{"formula": "MnIrSi", "sg": "Pnma", "case": "(101)-oriented surface", "xc": "DFT-r2SCAN", "work function [eV]": 4.33}
{"formula": "Fe7Al", "sg": "C2/m", "case": "(130) surface", "xc": "DFT-r2SCAN", "work function [eV]": 3.91}
{"formula": "LiCo₂Si", "sg": "Fm-3m", "case": "(110)-oriented surface, non-spin-polarized", "xc": "DFT-r2SCAN", "work function [eV]": 3.87}
{"formula": "TiAg4", "sg": "I4/m", "case": "(310) surface", "xc": "DFT-r2SCAN", "work function [eV]": 4.16}
{"formula": "GaV4S8", "sg": "F-43m", "case": "(210) surface", "xc": "DFT-PBEsol", "work function [eV]": 5.16}
{"formula": "Re₃Fe₄Pd", "sg": "P-6m2", "case": "(11-20)-oriented surface", "xc": "DFT-r2SCAN", "work function [eV]": 4.51}
{"formula": "CaYMnC₂", "sg": "Pnma", "case": "(011)-oriented surface", "xc": "DFT-r2SCAN", "work function [eV]": 2.14}
{"formula": "K₂Cu₃Ni₂F₁₅", "sg": "R-3m", "case": "(01-15)-oriented surface", "xc": "r2SCAN+U", "work function [eV]": 7.51}
{"formula": "Mn₃Al", "sg": "I4/mmm", "case": "(112)-oriented surface", "xc": "DFT-r2SCAN", "work function [eV]": 4.60}
{"formula": "Fe₂Pd₃CuAl₆", "sg": "P4/mmm", "case": "(001)-oriented surface", "xc": "DFT-r2SCAN", "work function [eV]": 4.49}
{"formula": "MgVMo₃N₆", "sg": "P-6c2", "case": "(11-22)-oriented surface", "xc": "DFT-r2SCAN", "work function [eV]": 4.46}
{"formula": "Nb₄Mn₆BeZn", "sg": "P-3m1", "case": "(0001)-oriented surface", "xc": "DFT-r2SCAN", "work function [eV]": 3.83}
{"formula": "Pd₃Se₄", "sg": "Fd-3m", "case": "(111)-oriented surface", "xc": "DFT-r2SCAN", "work function [eV]": 4.99}
{"formula": "Ti₄ZnN₂", "sg": "Cmcm", "case": "(023)-oriented surface", "xc": "DFT-r2SCAN", "work function [eV]": 3.63}
{"formula": "MoCr₂Mn₂", "sg": "I4/mmm", "case": "(110)-oriented surface", "xc": "r2SCAN+rVV10", "work function [eV]": 4.69}
{"formula": "Co₂MnAl", "sg": "Fm-3m", "case": "(110)-oriented surface", "xc": "DFT-r2SCAN", "work function [eV]": 4.73}
{"formula": "Ca₂MnAl₃", "sg": "R-3m", "case": "(10-11)-oriented surface", "xc": "DFT-r2SCAN", "work function [eV]": 2.92}
{"formula": "Mn2Co3NiSi3", "sg": "P63/mcm", "case": "(11-22) surface", "xc": "DFT-r2SCAN", "work function [eV]": 4.54}
{"formula": "MnCo₂As", "sg": "Fm-3m", "case": "(331)-oriented surface", "xc": "DFT-r2SCAN", "work function [eV]": 4.46}
{"formula": "Fe₆AlGe", "sg": "P4/mmm", "case": "(113)-oriented surface", "xc": "DFT-r2SCAN", "work function [eV]": 4.52}
{"formula": "SrPtH₃", "sg": "Pm-3m", "case": "(110)-oriented surface", "xc": "DFT-r2SCAN", "work function [eV]": 3.10}
{"formula": "TiNb5C4", "sg": "C2/m", "case": "(001) surface", "xc": "DFT-r2SCAN", "work function [eV]": 3.26}
{"formula": "MgFe₄P₂", "sg": "Pnnm", "case": "(201)-oriented surface", "xc": "DFT-r2SCAN", "work function [eV]": 4.16}
{"formula": "Cr3Mn2", "sg": "I4/mmm", "case": "(118) surface", "xc": "r2SCAN+rVV10", "work function [eV]": 3.91}
{"formula": "VMo", "sg": "Pm-3m", "case": "(211)-oriented surface", "xc": "DFT-r2SCAN", "work function [eV]": 4.00}
{"formula": "Sc2Au4ZnAl", "sg": "P-3m1", "case": "(01-13) surface", "xc": "DFT-r2SCAN", "work function [eV]": 4.15}
{"formula": "Sn₂Ge", "sg": "C2/m", "case": "(30-1)-oriented surface", "xc": "DFT-r2SCAN", "work function [eV]": 4.69}
{"formula": "Mn₃B₄", "sg": "Immm", "case": "(110)-oriented surface", "xc": "DFT-r2SCAN", "work function [eV]": 4.75}
{"formula": "Cr₄CoAl₃", "sg": "P4/mmm", "case": "(104)-oriented surface", "xc": "DFT-r2SCAN", "work function [eV]": 4.70}
{"formula": "CrRu₄Ga₃", "sg": "I4/mmm", "case": "(001)-oriented surface", "xc": "DFT-PBEsol", "work function [eV]": 4.37}
{"formula": "MgCoNi", "sg": "Imma", "case": "(101) surface", "xc": "DFT-r2SCAN", "work function [eV]": 3.38}
{"formula": "LuTaRu₄Sn₂", "sg": "R-3m", "case": "(11-20)-oriented surface", "xc": "DFT-r2SCAN", "work function [eV]": 4.19}